Simulation summary

Ta3N2 in R-3c; r2SCAN meta-GGA; density 15.45 g/cc; nearest-neighbor distance averaged over all atoms 2.133 angstrom; cell parameter a 5.235 angstrom; lattice constant c 15.51 angstrom; avg. NN distance at the Ta site (4 neighbors) 2.168 angstrom
Ti2PdSi2 in P4/mbm; GGA-PBEsol; near-Fermi-level density of states (DOS, window half-width ≈ 0.2 eV) 0.523 states/eV per atom; GH 103.6 GPa; modulus of elasticity (Hill average) 258.2 GPa; elastic stiffness c11 305.9 GPa; elastic stiffness c12 111.3 GPa; elastic stiffness c13 118.3 GPa
Al8NP7 in P-4m2, at 1.5 GPa; r2SCAN meta-GGA (remark: without LO-TO splitting); ω_max(Γ) 556 cm-1
Ag2ZnSiS2Te2 in Fmm2; rVV10; near-Fermi-level density of states (DOS, window half-width ≈ 0.4 eV) 0.092 states/eV per atom